Calculated properties

compound; symmetry; case; functional; remark; result
ZrSc₇Si; Fmm2; -; PBEsol; -; "near-Fermi-level density of states (DOS, window half-width ≈ 0.4 eV) 1.465 states/eV per atom; formation energy referenced to the I4/mmm phases of Sc₈Si and Zr₈Si 1.304 meV per atom"
infinite-layer SrCuO₂; -; substitutional germanium impurity at the copper site (GeCu), 1/8 substitution; LDA; -; near-Fermi-level density of states (DOS, window half-width ≈ 0.4 eV) 0.145 states/eV per atom
Y2Mo2O7; Fd-3m; Cr substituting for Mo, 1 in 8; r2SCAN; -; "near-Fermi-level density of states (DOS, window half-width ≈ 0.4 eV) 0.207 states/eV per atom; electron spin polarization in an energy window around EF 99.95 %; net spin magnetization integrated over the cell 16 Bohr magnetons; largest local magnetic moment (spin contribution) 2.649 Bohr magnetons"
Ta₅TiC₅Si; Cm; -; r2SCAN; -; near-Fermi-level density of states (DOS, window half-width ≈ 0.4 eV) 0.316 states/eV per atom
Zr₂Zn₃In₃; Pmmm; substitutional molybdenum impurity at the zirconium site (MoZr), 1/8 substitution; PBEsol; -; near-Fermi-level density of states (DOS, window half-width ≈ 0.4 eV) 0.300 states/eV per atom
Sc₂Co₇NiAl₂; Pm; distant dopant pair; r2SCAN; -; "near-Fermi-level density of states (DOS, window half-width ≈ 0.4 eV) 0.809 states/eV per atom; electron spin polarization in an energy window around EF -39.50 %; net spin magnetization integrated over the cell 20.74 Bohr magnetons; largest local magnetic moment (spin contribution) 1.723 Bohr magnetons; pair association energy (negative favors association) -0.046 eV"
Ca₂Mg₅As₃N₂; I4/mmm; substitutional tin impurity at the arsenic site (SnAs) (12-fold site), 1/12 substitution; PBEsol; -; near-Fermi-level density of states (DOS, window half-width ≈ 0.4 eV) 0.325 states/eV per atom
B₃NPAs; Cm; neutral nitrogen-on-arsenic antisite (NAs), supercell of 24 atoms; OFR2; -; near-Fermi-level density of states (DOS, window half-width ≈ 0.4 eV) 0.078 states/eV per atom
ordered Sn₀.₅Ge₀.₄Si₀.₁; Cm; neutral silicon-on-tin antisite (SiSn) (site 4 of 5), supercell of 30 atoms; PBEsol; -; near-Fermi-level density of states (DOS, window half-width ≈ 0.4 eV) 0.100 states/eV per atom
Ba₂V₅O₉; P4/mmm; neutral barium-on-vanadium antisite (Ba(V)) (6-fold site), supercell of 32 atoms; PBEsol; -; near-Fermi-level density of states (DOS, window half-width ≈ 0.4 eV) 0.325 states/eV per atom
IrAl2; Cmcm; -; PBEsol; -; near-Fermi-level density of states (DOS, window half-width ≈ 0.4 eV) 0.223 states/eV per atom
ScFe₂Pt₉; P4/mmm; -; MS1; not the ground state; "near-Fermi-level density of states (DOS, window half-width ≈ 0.4 eV) 0.751 states/eV per atom; electron spin polarization in an energy window around EF -8.13 %; largest local magnetic moment (spin contribution) 3.579 Bohr magnetons"
IrCo₆Pt; P6̄m2; neutral cobalt vacancy (VCo) (site 1 of 2), supercell of 24 atoms; BEEF-vdW; -; "near-Fermi-level density of states (DOS, window half-width ≈ 0.4 eV) 1.082 states/eV per atom; electron spin polarization in an energy window around EF -42.31 %; net spin magnetization integrated over the cell 32.76 Bohr magnetons; largest local magnetic moment (spin contribution) 1.836 Bohr magnetons"
LaInAl; P31m; substitutional silver impurity at the indium site (AgIn), 1/9 substitution; PBEsol; -; near-Fermi-level density of states (DOS, window half-width ≈ 0.4 eV) 0.642 states/eV per atom
RuRh₇Pt₄; P3̄m1; substitutional aluminum impurity at the platinum site (AlPt) (site 1 of 2), 25% Al doping; HSE06; -; near-Fermi-level density of states (DOS, window half-width ≈ 0.4 eV) 0.831 states/eV per atom
Ba₅Rh₂Au; Fmmm; -; LDA; -; near-Fermi-level density of states (DOS, window half-width ≈ 0.4 eV) 0.643 states/eV per atom
La₂Au₄Ga₃Si; C222; substitutional cadmium impurity at the gold site (CdAu) (site 1 of 3), 1/12 substitution; HISS; -; near-Fermi-level density of states (DOS, window half-width ≈ 0.4 eV) 0.363 states/eV per atom
famatinite Cu₃SbS₄; -; substitutional selenium impurity at the antimony site (SeSb), 1/4 substitution; r2SCAN; -; near-Fermi-level density of states (DOS, window half-width ≈ 0.4 eV) 0.307 states/eV per atom
ZrMoS₂Te₂; P3m1; substitutional indium impurity at the molybdenum site (InMo), 1/4 substitution; LDA; -; near-Fermi-level density of states (DOS, window half-width ≈ 0.4 eV) 0.614 states/eV per atom
molybdenum mononitride; P6₃/mmc; substitutional gold impurity at the molybdenum site (AuMo) (site 2 of 2), 1/16 substitution; PBEsol; -; near-Fermi-level density of states (DOS, window half-width ≈ 0.4 eV) 0.442 states/eV per atom
Mg4Ni5Sn6; Cm; -; HSE06; -; near-Fermi-level density of states (DOS, window half-width ≈ 0.4 eV) 0.354 states/eV per atom
Mg₄Rh₂Ag₃; P3̄m1; neutral rhodium vacancy (VRh), supercell of 36 atoms; r2SCAN; -; near-Fermi-level density of states (DOS, window half-width ≈ 0.4 eV) 0.318 states/eV per atom
TiMo₅IrAg; Pmm2; substitutional platinum impurity at the silver site (PtAg), 1/4 substitution; vdW-DF-cx; -; near-Fermi-level density of states (DOS, window half-width ≈ 0.4 eV) 0.999 states/eV per atom
Pt₂AuAg₈; C2/m; -; WC; -; near-Fermi-level density of states (DOS, window half-width ≈ 0.4 eV) 0.333 states/eV per atom
Pd₂CuIn; P4/mmm; -; r2SCAN; -; near-Fermi-level density of states (DOS, window half-width ≈ 0.4 eV) 0.237 states/eV per atom
Mo₃Ni; Pm3̄n; -; mBEEF; -; near-Fermi-level density of states (DOS, window half-width ≈ 0.4 eV) 1.047 states/eV per atom
Ag5InSn; P4/mmm; Ga substituting for Sn, 1 in 4; r2SCAN; doubtful; near-Fermi-level density of states (DOS, window half-width ≈ 0.4 eV) 0.364 states/eV per atom
Sr2Rh4BiSb3; C222; -; PBEsol; -; near-Fermi-level density of states (DOS, window half-width ≈ 0.4 eV) 0.667 states/eV per atom
NbMn8Ru3; P3m1; neutral Ru-on-Mn antisite (site 2 of 4), 36-atom cell; r2SCAN; -; near-Fermi-level density of states (DOS, window half-width ≈ 0.4 eV) 1.063 states/eV per atom
Sr2IrPt3Al4; P-4m2; neutral Pt vacancy (4-fold site), 30-atom cell; r2SCAN+SOC; -; near-Fermi-level density of states (DOS, window half-width ≈ 0.4 eV) 0.429 states/eV per atom
aluminum; I4/mmm; -; PBEsol; -; near-Fermi-level density of states (DOS, window half-width ≈ 0.4 eV) 0.391 states/eV per atom
YZn₂Ga₂; P4/nmm; neutral gallium vacancy (VGa) (4-fold site), supercell of 30 atoms; r2SCAN+D3(BJ)-ATM; -; near-Fermi-level density of states (DOS, window half-width ≈ 0.4 eV) 0.285 states/eV per atom